Simulation summary

| Crystal | Theory | Remark | Energy change on segregation from the lowest-energy site in bulk Rh (negative if energetically favourable) [eV] |
|---|---|---|---|
| Cl diffusion along the Σ5 (310)[001] symmetric tilt grain boundary in fcc Rh | RPBE | the same calculation in r2SCAN missed its lab check | -1.45 |